DFT results

Task: estimate the DFT-HSE06 result for bismuth oxytelluride in No. 139.
Answer: average volume per atom 20.0 Å³ per atom

Q: What does DFT-r2SCAN give for PtAu4Cu3 in Pmmm (on the lattice of NiAu4Cu3)?
A: The bulk modulus B is 218 GPa.